compound  symmetry  method  remark  result
ZnSiAs₂(110) [I-42d]/Pb₂ZrTiO₆(100) [I4mm] [perovskite (110)] interface  -  r2SCAN+rVV10  -  closest atomic contact across the interface 1.65 Å
Pmmn Cu3Al(100) on R3m BaTiO3(11-20)  -  r2SCAN+rVV10 with HSE06 band edges  this method failed a lab check: a barrier's change between two metals on one substrate  Schottky barrier height for electrons 0.223 eV; Schottky barrier height for holes 3.44 eV
GaS(0001) [P6₃/mmc]/CdZnTe₂(112) [P-4m2] [zincblende (110)] interface  -  r2SCAN+rVV10  -  interface separation energy 0.170 J/m^2; closest atomic contact across the interface 3.64 Å; interfacial dipole shift -0.0456 eV
TiN(100) [Fm-3m]/NdSF(001) [P4/nmm] interface  -  r2SCAN+rVV10  this method failed a lab check: work of separation  interface separation energy 0.683 J/m^2
Ag(111) [Fm-3m]/CaCd₂P₂(10-11) [P-3m1] interface, fit 3  -  r2SCAN+rVV10  this method failed a lab check: work of separation  interface separation energy 1.04 J/m^2
P-6m2 TaN(10-11) on R-3m LaCuO2(01-12)  -  r2SCAN+rVV10  -  closest atomic contact across the interface 2.06 Å; interfacial dipole shift 1.83 eV
NaMgAs(001) [P4/nmm]/InGaSb₂(001) [P-4m2] [zincblende (100)] interface  -  r2SCAN+rVV10  -  interface separation energy 0.606 J/m^2; closest atomic contact across the interface 2.58 Å; interfacial dipole shift -2.14 eV
NaYS₂(0001) [R-3m]/Ba₄As₂O(001) [I4/mmm] stack, fit 2  -  r2SCAN+rVV10 with HSE06 band edges  -  band offset VBM(NaYS₂) − VBM(Ba₄As₂O) -2.59 eV; band offset CBM(NaYS₂) − CBM(Ba₄As₂O) -0.542 eV
ZrCuSi₂  P4/nmm  DFT-r2SCAN  -  bulk modulus B 137 GPa
CoSn(10-10) [P6/mmm]/MgO(100) [Fm-3m] interface  -  r2SCAN+rVV10  -  closest atomic contact across the interface 2.11 Å; interfacial dipole shift 1.33 eV
MoSi₂(001) [I4/mmm]/GeF₂(011) [P2₁2₁2₁] interface  -  r2SCAN+rVV10  this method failed a lab check: work of separation  interface separation energy 1.24 J/m^2
CaO(100) [Fm-3m]/Sc₂O₃(100) [Ia-3] stack  -  r2SCAN+rVV10 with HSE06 band edges  -  band offset VBM(CaO) − VBM(Sc₂O₃) 0.693 eV; band offset CBM(CaO) − CBM(Sc₂O₃) 0.319 eV
Ni(100) [Fm-3m]/InNbO₄(11-1) [P2/c]  -  r2SCAN+rVV10 with HSE06 band edges  this method failed a lab check: a barrier's change between two metals on one substrate  Schottky barrier height for electrons 1.31 eV; Schottky barrier height for holes 3.56 eV
Fm-3m ScS(100) on Cmc21 ZrGeTe4(010)  -  r2SCAN+rVV10  -  closest atomic contact across the interface 2.79 Å; interfacial dipole shift -1.63 eV
Fm-3m KCl(100) on Pmn21 Cu2ZnSiS4(010)  -  r2SCAN+rVV10  -  interface separation energy 0.263 J/m^2; closest atomic contact across the interface 2.40 Å; interfacial dipole shift -0.881 eV
CuZn(110) bonded to Sc₂O₃(110)  -  r2SCAN+rVV10 with HSE06 band edges  -  Schottky barrier height for electrons 2.13 eV
P63/mmc Tc(0001) on P63/mmc Re(0001)  -  r2SCAN+rVV10  -  interface separation energy 5.96 J/m^2; closest atomic contact across the interface 2.75 Å; V_CPD -0.366 eV
Fdd2 PtF4(100) on R-3c Fe2O3(01-12)  -  r2SCAN+rVV10  -  interface separation energy 1.05 J/m^2; closest atomic contact across the interface 2.00 Å; interfacial dipole shift 4.20 eV
CuMnAs(100) [P4/nmm]/Sb₂Te(0001) [P-3m1] interface  -  r2SCAN+rVV10  -  interface separation energy 0.889 J/m^2; closest atomic contact across the interface 2.58 Å; V_CPD -0.174 eV
GaP/Al0.1875Ga0.8125As0.125P0.875 on Al0.1875Ga0.8125As0.125P0.875(001)  -  HSE06 + spin-orbit coupling  -  band offset CBM(Al₀.₁₈₇₅Ga₀.₈₁₂₅As₀.₁₂₅P₀.₈₇₅) − CBM(GaP) -0.0152 eV; band offset VBM(GaP) − VBM(Al₀.₁₈₇₅Ga₀.₈₁₂₅As₀.₁₂₅P₀.₈₇₅) 0.0505 eV; calculated Eg(GaP) 2.14 eV; calculated Eg(Al₀.₁₈₇₅Ga₀.₈₁₂₅As₀.₁₂₅P₀.₈₇₅) 2.17 eV
Co₂Al₉(101) [P2₁/c]/SmSI(0001) [R-3m]  -  r2SCAN+rVV10 with HSE06 band edges  this method failed a lab check: a barrier's change between two metals on one substrate; 4f levels left out  Schottky barrier height for electrons 0.423 eV; Schottky barrier height for holes 2.75 eV
TaMoN(001) [P4/nmm]/SrTe(100) [Fm-3m]  -  r2SCAN+rVV10 with HSE06 band edges  this method failed a lab check: a barrier's change between two metals on one substrate  Schottky barrier height for electrons 0.157 eV; Schottky barrier height for holes 2.04 eV
YCuO₂(10-10) [P6₃/mmc]/Li₂PdO₂(001) [Immm] interface  -  r2SCAN+rVV10  -  interface separation energy 0.708 J/m^2; closest atomic contact across the interface 1.90 Å; interfacial dipole shift 1.16 eV
YAlO₃(001) [Pnma]/Ho₂O₃(110) [Ia-3] interface  -  r2SCAN+rVV10  -  interface separation energy 2.20 J/m^2; closest atomic contact across the interface 2.15 Å; interfacial dipole shift 2.03 eV